Relaxed structures from a DFT study of these cases:
- an N dangling bond (backed by two Si) with S in place of the N near the interface of Si3N4 on Si(001)
- an N dangling bond (backed by two Si) near the interface of Si3N4 on Si(001)

They can include metastable forms and reference structures, such as a clean host or a free molecule. Learned potentials proposed many of the starting structures, and made any amorphous part.

A periodic cell (H17N71SSi163, charge +2), relaxed in r2SCAN:
252
Lattice="11.5491 0 0 0 11.5491 0 0.5542 0.4135 28.1478" pbc="T T T"
N 6.866 3.54 0.035
Si 6.563 8.96 0.022
N 11.419 5.013 0.118
N 6.573 10.651 0.125
H 0.082 5.998 0.239
N 4.038 3.922 0.468
N 4.162 0.222 0.575
Si 9.726 0.44 0.788
Si 9.718 8.467 0.944
Si 9.928 4.548 0.975
Si 2.482 3.444 1.136
Si 5.64 3.799 1.212
Si 2.555 11.52 1.23
Si 2.815 7.725 1.32
Si 5.653 11.417 1.405
Si 5.215 7.84 1.532
Si 9.963 2.356 2.232
Si 2.127 5.664 2.346
Si 9.765 6.392 2.384
Si 5.881 5.813 2.504
Si 9.632 10.182 2.496
Si 5.996 1.918 2.58
Si 2.161 9.629 2.58
Si 2.269 1.804 2.715
Si 5.716 9.672 2.928
Si 8.036 2.156 3.732
Si 0.185 6.045 3.693
Si 0.205 2.139 3.791
Si 7.871 6.047 3.767
Si 0.095 9.879 3.765
Si 3.967 5.767 3.887
Si 7.816 9.851 3.954
Si 4.151 1.927 4.055
Si 3.836 9.74 4.216
Si 0.178 4.107 5.118
Si 7.927 4.078 5.12
Si 0.162 7.92 5.146
Si 0.161 0.219 5.201
Si 7.895 0.268 5.233
Si 7.851 7.882 5.244
Si 4.045 3.923 5.306
Si 3.957 7.692 5.318
Si 4.005 0.116 5.5
Si 9.827 4.053 6.519
Si 9.807 0.175 6.603
Si 2.063 4.025 6.564
Si 6.023 4.025 6.56
Si 5.932 7.838 6.6
Si 2.02 7.851 6.606
Si 9.805 7.858 6.552
Si 2.01 0.199 6.687
Si 6.013 0.18 6.684
Si 9.809 2.144 7.919
Si 9.809 5.946 7.936
Si 2.036 2.147 7.985
Si 5.975 2.138 7.978
Si 2.056 5.93 7.954
Si 5.965 5.924 7.957
Si 2.069 9.768 7.974
Si 5.973 9.753 7.975
Si 9.807 9.768 7.953
Si 4.008 2.147 9.287
Si 7.906 2.143 9.313
Si 11.684 2.146 9.345
Si 7.887 5.945 9.308
Si 11.709 5.934 9.33
Si 4.009 5.955 9.277
Si 7.885 9.733 9.337
Si 11.713 9.74 9.348
Si 4.02 9.766 9.3
Si 4.016 0.178 10.585
Si 7.888 0.175 10.598
Si 11.719 0.172 10.619
Si 3.996 4.062 10.663
Si 7.873 4.056 10.706
Si 11.716 4.057 10.73
Si 4.016 7.84 10.688
Si 7.872 7.815 10.732
Si 11.732 7.818 10.74
Si 2.106 0.198 11.948
Si 5.945 0.214 11.916
Si 5.908 4.08 12.03
Si 9.798 11.664 11.957
Si 2.114 4.076 12.079
Si 9.794 4.069 12.077
Si 2.126 7.821 12.112
Si 5.916 7.817 12.088
Si 9.798 7.776 12.099
Si 9.802 2.054 13.25
Si 2.149 2.102 13.332
Si 5.875 2.12 13.298
Si 2.082 9.846 13.314
Si 9.801 9.753 13.34
Si 5.978 9.855 13.262
Si 5.878 5.903 13.544
Si 2.145 5.921 13.585
Si 9.8 5.911 13.578
Si 7.845 2.017 14.518
Si 11.732 2.026 14.572
Si 4.051 10.012 14.569
Si 7.861 9.723 14.663
Si 11.72 9.759 14.697
Si 4.022 2.193 14.785
Si 7.805 5.83 14.904
Si 11.768 5.908 14.965
Si 4.027 5.919 15.106
Si 7.86 11.706 15.897
Si 4.12 8.209 15.965
Si 11.659 11.719 15.976
Si 4.029 0.276 16.114
Si 7.874 3.732 16.071
Si 11.71 3.786 16.084
Si 7.769 7.847 16.123
Si 11.849 7.956 16.221
Si 4.007 3.808 16.565
H 9.602 9.727 17.146
Si 9.712 0.661 17.237
Si 9.798 3.147 17.292
Si 9.75 8.232 17.281
Si 2.357 8.671 17.394
Si 6.045 11.695 17.397
Si 1.999 11.781 17.388
Si 5.907 8.515 17.461
Si 6.188 3.211 17.649
Si 1.816 3.334 17.71
N 6.084 10.12 18.163
N 2.073 10.242 18.241
N 6.308 1.542 18.457
N 1.646 1.65 18.456
N 2.772 7.43 18.542
N 5.654 7.36 18.727
H 6.387 6.659 18.808
N 9.802 3.991 18.874
N 6.654 4.327 18.942
N 1.334 4.534 18.917
H 11.59 7.165 18.897
H 6.801 10.065 18.902
Si 9.834 11.015 19.285
N 4.014 5.086 19.431
Si 4.179 6.819 19.406
N 11.102 9.821 19.434
Si 1.357 7.326 19.543
Si 9.814 8.606 19.588
Si 8.226 4.062 19.698
Si 11.335 4.247 19.75
Si 1.211 10.137 19.788
Si 0.869 1.4 20.038
N 8.662 9.926 19.986
Si 6.415 1.687 20.232
Si 5.364 4.282 20.184
Si 2.466 4.877 20.269
S 10.317 1.031 20.478
N 1.641 8.732 20.545
N 5.072 2.683 20.676
N 7.771 2.663 20.672
N 0.58 2.956 20.676
N 1.755 6.328 20.817
N 1.595 11.53 20.791
H 4 10.238 20.877
N 9.307 7.724 20.993
H 6.103 8.654 21.043
N 8.391 5.068 21.094
N 4.168 7.164 21.179
N 10.968 5.077 21.25
N 5.988 0.553 21.504
Si 2.591 7.722 21.527
H 6.522 5.77 21.589
Si 8.336 9.179 21.558
N 5.782 5.081 21.661
Si 9.609 6.136 21.692
N 6.614 9.205 21.732
N 3.094 4.37 21.82
N 3.989 10.386 21.888
Si 8.265 3.629 22.029
Si 4.872 1.786 22.147
Si 11.27 3.522 22.054
Si 4.293 5.694 22.213
Si 2.655 11.462 22.234
Si 5.704 10.564 22.291
N 3.158 1.567 22.362
N 9.784 2.905 22.445
H 11.603 8.753 22.465
Si 2.503 3.103 22.843
H 11.029 11.579 22.801
N 11.315 7.967 23.038
N 2.42 8.069 23.114
N 0.82 3.041 23.233
N 8.973 9.543 23.188
N 9.3 6.411 23.424
N 7.943 3.818 23.748
N 8.227 0.958 23.839
N 5.435 2.027 23.806
Si 9.822 8.087 23.808
N 2.097 10.831 23.806
N 10.896 11.527 23.812
Si 9.091 2.442 23.926
N 4.226 5.943 23.919
Si 1.107 7.421 23.925
N 6.061 10.82 24
N 1.359 5.779 24.093
Si 9.229 11.087 24.148
H 4.442 7.922 24.246
Si 2.671 9.239 24.314
Si 6.592 0.884 24.426
N 3.086 3.524 24.38
H 0.595 5.267 24.523
Si 8.389 5.338 24.488
Si 2.83 5.198 24.744
N 4.304 8.821 24.699
Si 0.8 11.535 24.77
Si 11.969 2.735 24.85
N 7.044 6.317 24.896
Si 5.502 5.638 25.021
N 10.261 2.501 25.106
Si 4.473 2.795 25.063
N 1.408 8.422 25.323
Si 5.561 9.771 25.283
N 1.291 1.48 25.536
N 10.097 8.401 25.538
N 5.247 4.134 25.795
N 8.811 10.842 25.835
N 11.94 4.077 25.917
N 9.118 4.904 26.024
N 11.896 10.706 26.145
N 6.586 1.012 26.18
Si 11.665 9.027 26.246
N 3.931 1.729 26.314
Si 10.299 3.731 26.261
N 6.986 8.846 26.287
Si 8.824 9.231 26.335
N 2.816 5.33 26.49
Si 6.765 7.08 26.452
N 4.765 10.576 26.532
N 5.194 6.514 26.583
Si 2.311 1.711 26.93
Si 5.047 0.636 26.991
H 4.027 10.048 26.977
Si 8.013 11.941 27.009
Si 4.445 5.054 27.068
Si 1.422 4.567 27.16
H 10.232 3.288 27.66
Si 8.581 5.1 27.683
N 7.783 6.595 27.709
Si 12.013 11.057 27.818
N 9.05 1.318 27.902
N 2.059 3.171 27.941
H 2.979 8.317 28.04
N 11.614 9.232 28.024
N 2.042 11.88 27.998
H 7.743 2.983 28.099
H 8.39 7.324 28.073
N 8.85 9.013 28.052

A periodic cell (H17N71SSi163), relaxed in r2SCAN:
252
Lattice="11.5491 0 0 0 11.5491 0 0.5542 0.4135 28.1478" pbc="T T T"
N 6.862 3.538 0.033
Si 6.568 8.959 0.039
N 11.406 5.031 0.098
N 6.561 10.647 0.116
H 0.108 5.997 0.273
N 4.04 3.936 0.469
N 4.163 0.228 0.572
Si 9.719 0.461 0.794
Si 9.927 4.563 0.986
Si 9.721 8.474 0.967
Si 2.482 3.462 1.148
Si 5.642 3.803 1.218
Si 2.555 11.522 1.237
Si 2.82 7.727 1.324
Si 5.653 11.42 1.409
Si 5.216 7.839 1.542
Si 9.97 2.371 2.218
Si 2.128 5.667 2.343
Si 9.773 6.397 2.377
Si 5.888 5.814 2.508
Si 9.635 10.209 2.481
Si 5.996 1.92 2.578
Si 2.169 9.639 2.574
Si 2.27 1.806 2.706
Si 5.722 9.682 2.926
Si 8.04 2.163 3.725
Si 0.188 6.059 3.7
Si 0.203 2.147 3.788
Si 7.876 6.053 3.771
Si 0.103 9.884 3.764
Si 3.969 5.774 3.887
Si 7.829 9.849 3.95
Si 4.149 1.93 4.055
Si 3.845 9.736 4.217
Si 0.185 4.11 5.107
Si 7.933 4.08 5.115
Si 0.171 7.928 5.141
Si 0.168 0.223 5.193
Si 7.897 0.27 5.224
Si 7.856 7.888 5.24
Si 4.05 3.928 5.299
Si 3.953 7.702 5.317
Si 4.008 0.121 5.492
Si 9.831 4.059 6.515
Si 9.812 0.178 6.599
Si 2.065 4.031 6.56
Si 6.024 4.031 6.557
Si 2.025 7.848 6.611
Si 5.934 7.839 6.597
Si 9.813 7.86 6.552
Si 2.015 0.2 6.686
Si 6.016 0.184 6.682
Si 9.815 2.15 7.914
Si 9.816 5.949 7.934
Si 5.981 2.146 7.976
Si 2.041 2.152 7.982
Si 2.057 5.931 7.955
Si 5.972 5.931 7.954
Si 2.07 9.767 7.974
Si 5.975 9.755 7.972
Si 9.809 9.768 7.951
Si 7.912 2.148 9.313
Si 11.69 2.149 9.346
Si 4.011 2.151 9.289
Si 7.89 5.947 9.309
Si 11.716 5.93 9.334
Si 4.013 5.954 9.279
Si 7.887 9.737 9.338
Si 4.023 9.772 9.303
Si 11.72 9.743 9.35
Si 4.021 0.183 10.591
Si 7.894 0.181 10.6
Si 11.719 0.174 10.623
Si 4.003 4.067 10.671
Si 7.882 4.064 10.71
Si 11.72 4.059 10.738
Si 4.02 7.841 10.692
Si 7.876 7.817 10.736
Si 11.732 7.814 10.744
Si 5.953 0.219 11.92
Si 2.108 0.202 11.954
Si 5.915 4.08 12.036
Si 9.801 11.668 11.962
Si 2.119 4.076 12.087
Si 9.799 4.069 12.084
Si 2.127 7.825 12.115
Si 5.921 7.823 12.095
Si 9.8 7.78 12.103
Si 2.154 2.102 13.346
Si 5.885 2.123 13.31
Si 9.807 2.056 13.259
Si 2.086 9.849 13.322
Si 9.802 9.754 13.35
Si 5.981 9.864 13.273
Si 2.149 5.923 13.593
Si 5.883 5.905 13.553
Si 9.804 5.913 13.587
Si 7.857 2.016 14.524
Si 11.732 2.027 14.579
Si 4.055 10.018 14.573
Si 7.867 9.728 14.671
Si 11.721 9.765 14.701
Si 4.03 2.19 14.791
Si 7.812 5.832 14.912
Si 11.769 5.913 14.973
Si 4.032 5.925 15.111
Si 7.857 11.711 15.912
Si 4.123 8.218 15.976
Si 11.67 11.72 15.989
Si 4.032 0.277 16.13
Si 7.878 3.732 16.078
Si 11.715 3.787 16.093
Si 7.766 7.851 16.135
Si 11.854 7.961 16.23
Si 4.013 3.806 16.57
Si 9.716 0.662 17.24
H 9.611 9.729 17.163
Si 9.802 3.146 17.297
Si 9.752 8.232 17.283
Si 2.356 8.675 17.398
Si 6.049 11.696 17.398
Si 2.003 11.783 17.39
Si 5.91 8.522 17.467
Si 6.191 3.213 17.651
Si 1.821 3.336 17.712
N 6.085 10.123 18.18
N 2.085 10.245 18.256
N 6.312 1.545 18.466
N 1.653 1.653 18.468
N 2.774 7.434 18.553
N 5.658 7.366 18.74
H 6.387 6.66 18.81
N 9.806 3.993 18.883
N 6.659 4.331 18.949
N 1.34 4.538 18.925
H 11.59 7.167 18.91
H 6.832 10.07 18.888
Si 9.84 11.017 19.284
N 4.019 5.093 19.439
Si 4.183 6.826 19.411
N 11.108 9.821 19.442
Si 1.361 7.331 19.549
Si 9.821 8.605 19.59
Si 8.231 4.065 19.703
Si 11.339 4.249 19.754
Si 1.217 10.139 19.79
Si 0.872 1.402 20.04
N 8.669 9.926 19.99
Si 6.417 1.691 20.232
Si 5.37 4.288 20.187
Si 2.471 4.884 20.272
S 10.322 1.022 20.495
N 1.643 8.736 20.555
N 5.077 2.69 20.683
N 7.774 2.667 20.679
N 0.579 2.956 20.678
N 1.757 6.332 20.824
N 1.598 11.533 20.799
H 4.006 10.247 20.878
N 9.314 7.726 20.999
H 6.121 8.683 21.017
N 8.395 5.071 21.101
N 4.169 7.169 21.187
N 10.973 5.08 21.256
N 5.992 0.558 21.507
Si 2.592 7.726 21.534
H 6.526 5.776 21.595
Si 8.345 9.183 21.561
N 5.786 5.087 21.665
Si 9.614 6.138 21.699
N 6.621 9.211 21.732
N 3.098 4.375 21.823
N 3.995 10.391 21.889
Si 8.27 3.631 22.035
Si 11.274 3.525 22.057
Si 4.878 1.791 22.152
Si 4.296 5.699 22.217
Si 2.659 11.466 22.237
Si 5.71 10.569 22.294
N 3.164 1.571 22.365
N 9.789 2.908 22.449
H 11.606 8.757 22.474
Si 2.509 3.107 22.845
H 11.029 11.582 22.804
N 11.319 7.97 23.046
N 2.422 8.076 23.121
N 0.827 3.043 23.232
N 8.978 9.545 23.192
N 9.307 6.411 23.432
N 8.232 0.961 23.843
N 5.439 2.031 23.81
N 7.948 3.819 23.752
Si 9.826 8.09 23.818
N 2.102 10.835 23.809
N 10.901 11.527 23.815
Si 9.097 2.444 23.932
N 4.231 5.947 23.921
Si 1.112 7.428 23.934
N 6.067 10.821 24.001
N 1.365 5.786 24.095
H 4.447 7.925 24.242
Si 9.233 11.088 24.158
Si 2.676 9.245 24.323
Si 6.596 0.886 24.433
N 3.092 3.53 24.38
H 0.605 5.275 24.538
Si 8.395 5.335 24.499
Si 2.835 5.204 24.749
N 4.311 8.824 24.696
Si 0.804 11.541 24.777
Si 11.977 2.741 24.851
N 7.05 6.316 24.897
Si 5.506 5.642 25.025
N 10.272 2.505 25.104
Si 4.476 2.798 25.07
N 1.411 8.431 25.33
Si 5.567 9.773 25.288
N 1.299 1.487 25.536
N 10.101 8.407 25.544
N 5.248 4.14 25.796
N 8.809 10.842 25.837
N 11.949 4.087 25.908
N 9.124 4.896 26.029
N 11.898 10.714 26.149
N 6.584 1.015 26.18
N 3.932 1.735 26.316
Si 10.311 3.729 26.269
N 6.988 8.846 26.285
Si 11.669 9.037 26.261
Si 8.825 9.233 26.346
N 2.819 5.338 26.49
Si 6.772 7.083 26.454
N 4.756 10.585 26.519
N 5.198 6.52 26.578
Si 2.313 1.719 26.94
Si 5.046 0.638 26.998
H 4.043 10.045 26.991
Si 8.009 11.944 27.02
Si 4.447 5.062 27.075
Si 1.421 4.578 27.163
H 10.275 3.272 27.656
Si 8.587 5.093 27.694
N 7.793 6.593 27.702
Si 12.007 11.076 27.826
N 9.044 1.33 27.893
N 2.061 3.183 27.941
H 2.992 8.324 28.041
N 11.611 9.246 28.029
N 2.046 11.884 27.995
H 7.754 2.984 28.119
H 8.392 7.322 28.078
N 8.851 9.013 28.058

A periodic cell (H17N71SSi163, charge +2), relaxed in r2SCAN:
252
Lattice="11.5491 0 0 0 11.5491 0 0.5542 0.4135 28.1478" pbc="T T T"
N 6.823 3.54 0.008
N 11.363 5.028 0.059
Si 6.543 8.963 0.068
N 6.516 10.653 0.102
H 0.078 5.988 0.247
N 4.011 3.917 0.464
N 4.132 0.216 0.571
Si 9.682 0.459 0.797
Si 9.905 4.555 0.986
Si 9.695 8.461 0.991
Si 2.45 3.463 1.155
Si 5.618 3.8 1.217
Si 2.801 7.733 1.33
Si 2.527 11.522 1.251
Si 5.624 11.425 1.415
Si 5.195 7.836 1.557
Si 9.955 2.367 2.22
Si 2.113 5.672 2.346
Si 9.756 6.387 2.383
Si 5.873 5.809 2.511
Si 9.616 10.21 2.488
Si 5.982 1.923 2.579
Si 2.153 9.64 2.586
Si 2.254 1.808 2.715
Si 5.712 9.687 2.932
Si 8.027 2.164 3.728
Si 0.176 6.061 3.704
Si 0.19 2.15 3.793
Si 7.862 6.049 3.776
Si 0.09 9.89 3.771
Si 3.958 5.775 3.891
Si 7.817 9.853 3.961
Si 4.14 1.936 4.06
Si 3.836 9.739 4.224
Si 0.183 4.113 5.111
Si 7.93 4.08 5.12
Si 0.166 7.932 5.143
Si 0.164 0.228 5.198
Si 7.894 0.275 5.231
Si 7.853 7.888 5.244
Si 4.05 3.933 5.306
Si 3.953 7.704 5.322
Si 4.008 0.126 5.497
Si 9.832 4.062 6.517
Si 9.812 0.184 6.604
Si 2.066 4.036 6.564
Si 6.026 4.037 6.565
Si 5.936 7.843 6.604
Si 2.024 7.852 6.613
Si 9.812 7.863 6.554
Si 2.016 0.207 6.689
Si 6.018 0.191 6.689
Si 9.825 2.155 7.916
Si 9.828 5.952 7.935
Si 2.05 2.158 7.986
Si 5.99 2.153 7.983
Si 2.068 5.937 7.959
Si 5.987 5.938 7.964
Si 2.078 9.772 7.973
Si 5.987 9.761 7.979
Si 9.818 9.773 7.952
Si 4.022 2.161 9.292
Si 7.927 2.155 9.316
Si 11.7 2.156 9.349
Si 11.727 5.936 9.336
Si 4.027 5.963 9.283
Si 7.912 5.954 9.315
Si 7.905 9.746 9.346
Si 4.031 9.78 9.302
Si 11.73 9.75 9.351
Si 4.036 0.19 10.588
Si 7.919 0.192 10.607
Si 11.736 0.18 10.624
Si 4.025 4.077 10.675
Si 7.911 4.069 10.714
Si 11.739 4.066 10.741
Si 7.913 7.824 10.744
Si 11.752 7.822 10.743
Si 4.041 7.854 10.694
Si 5.971 0.221 11.913
Si 2.126 0.212 11.951
Si 5.945 4.085 12.034
Si 9.829 11.683 11.975
Si 2.14 4.091 12.088
Si 9.827 4.076 12.096
Si 2.145 7.837 12.114
Si 5.954 7.832 12.085
Si 9.84 7.795 12.123
Si 2.183 2.116 13.34
Si 5.913 2.122 13.3
Si 9.847 2.069 13.281
Si 2.116 9.863 13.319
Si 6.032 9.867 13.264
Si 9.844 9.776 13.37
Si 5.918 5.917 13.538
Si 2.172 5.938 13.595
Si 9.841 5.919 13.601
Si 7.882 2.009 14.52
Si 4.1 9.993 14.543
Si 11.785 2.055 14.605
Si 7.908 9.739 14.687
Si 11.77 9.808 14.724
Si 4.058 2.189 14.779
Si 7.839 5.864 14.905
Si 11.807 5.933 14.998
Si 4.068 5.933 15.087
Si 7.93 11.719 15.938
Si 7.861 3.754 16.033
Si 4.158 8.207 15.965
Si 11.767 11.769 16.04
Si 4.134 0.249 16.074
Si 11.764 3.804 16.15
Si 7.785 7.866 16.158
Si 11.859 7.994 16.235
Si 4.047 3.829 16.538
H 9.634 9.821 17.146
Si 9.778 3.178 17.227
Si 9.798 0.748 17.251
Si 9.76 8.326 17.292
Si 2.38 8.629 17.369
Si 2.178 11.727 17.375
Si 6.11 11.693 17.39
Si 5.921 8.527 17.478
Si 6.192 3.225 17.621
Si 1.928 3.282 17.746
N 6.109 10.13 18.198
N 2.196 10.206 18.249
N 1.974 1.612 18.516
N 6.327 1.56 18.45
N 2.74 7.381 18.542
N 9.709 3.975 18.84
N 5.638 7.377 18.761
N 6.617 4.353 18.93
H 6.376 6.683 18.852
H 11.571 7.133 18.876
H 6.848 10.087 18.91
N 1.315 4.172 19.193
Si 9.976 11.201 19.332
N 3.966 5.089 19.437
Si 4.16 6.822 19.407
N 11.167 9.935 19.389
Si 1.328 7.325 19.535
Si 9.859 8.74 19.588
Si 8.165 4.089 19.696
Si 11.19 4.056 19.714
Si 1.272 10.123 19.731
N 8.81 10.124 20.107
Si 1.588 1.478 20.179
Si 6.399 1.697 20.204
Si 5.33 4.288 20.154
Si 2.455 4.9 20.315
N 11.547 2.35 20.533
N 1.609 8.719 20.538
N 5.033 2.686 20.636
N 7.718 2.709 20.69
N 1.691 6.322 20.82
N 1.661 11.446 20.8
S 10.338 1.055 20.878
H 6.205 8.748 20.913
H 4.013 10.262 20.884
N 9.351 7.786 20.965
N 8.386 5.106 21.085
N 10.974 4.93 21.192
N 4.124 7.147 21.187
N 5.952 0.556 21.469
Si 2.549 7.709 21.534
N 5.764 5.074 21.639
H 6.477 5.792 21.552
Si 8.395 9.246 21.587
Si 9.606 6.169 21.679
N 6.665 9.238 21.679
N 3.068 4.37 21.836
N 4.01 10.368 21.902
N 3.025 1.596 22.144
Si 4.833 1.78 22.086
Si 11.152 3.467 22.078
Si 8.168 3.685 22.053
Si 4.286 5.7 22.224
Si 5.728 10.557 22.285
Si 2.654 11.374 22.281
N 9.674 2.947 22.495
H 11.585 8.751 22.5
H 11.022 11.534 22.846
Si 2.469 3.13 22.853
N 11.293 7.945 23.042
N 2.39 8.076 23.117
N 0.78 2.99 23.153
N 8.975 9.551 23.222
N 9.289 6.406 23.41
N 8.18 0.957 23.848
N 5.311 1.956 23.77
N 7.845 3.838 23.772
Si 9.811 8.088 23.843
N 2.108 10.825 23.841
N 4.212 5.918 23.918
Si 1.088 7.411 23.939
N 10.885 11.506 23.855
Si 8.992 2.461 23.974
N 6.057 10.784 23.989
N 1.345 5.764 24.07
H 4.448 7.903 24.225
Si 9.21 11.093 24.195
Si 6.538 0.853 24.428
N 3.035 3.497 24.38
Si 2.668 9.206 24.358
Si 8.362 5.349 24.509
H 0.596 5.264 24.551
N 4.304 8.79 24.696
Si 11.932 2.72 24.826
Si 2.812 5.192 24.75
Si 0.785 11.526 24.812
N 7.023 6.331 24.89
Si 5.492 5.623 25.031
N 10.226 2.511 25.085
Si 4.425 2.769 25.077
N 1.387 8.406 25.336
Si 5.556 9.746 25.297
N 1.267 1.483 25.523
N 10.079 8.401 25.559
N 5.213 4.113 25.773
N 11.932 4.075 25.866
N 8.777 10.84 25.853
N 9.104 4.9 26.02
N 6.536 1.013 26.162
N 11.899 10.69 26.173
N 3.887 1.717 26.318
Si 10.293 3.736 26.261
N 6.96 8.843 26.284
Si 11.651 9.018 26.291
Si 8.797 9.229 26.367
N 2.795 5.321 26.477
Si 6.743 7.084 26.464
N 4.708 10.577 26.491
N 5.178 6.489 26.574
Si 7.971 0.401 27.026
Si 5.006 0.621 27.004
Si 2.272 1.713 26.958
H 4.044 10.015 27.01
Si 1.39 4.565 27.15
Si 4.421 5.037 27.075
H 10.278 3.265 27.641
Si 8.561 5.091 27.7
N 7.777 6.594 27.694
N 9.013 1.338 27.883
N 2.024 3.179 27.936
Si 11.978 11.064 27.854
H 2.98 8.335 28.044
N 11.585 9.229 28.047
N 2.01 11.883 28.008
H 7.72 2.987 28.106
H 8.364 7.323 28.089
N 8.823 9.016 28.073
